1. BeHf₂SiTe [P6̄m2, hexagonal]: DFT-r2SCAN ΔHf -0.76 eV/atom